DFT results

An In atom (bonded to 6 O; 3.60 Å from the defect) at an O vacancy (charge 0; the missing O was bonded to 1 In, 1 Ga and 2 Zn; nearest metals Ga at 1.6 Å, Zn at 1.9 Å, Zn at 2.5 Å, In at 2.5 Å and Ga at 3.5 Å) in non-crystalline InGaZnO4 formed by cooling at 3 kelvin per picosecond was studied in r²SCAN (remark: such values missed their lab check, which had only other elements; a learned potential made the glass), where its QCC C_Q for In-115 equals -133 MHz and its electric-field-gradient (EFG) asymmetry η equals 0.73.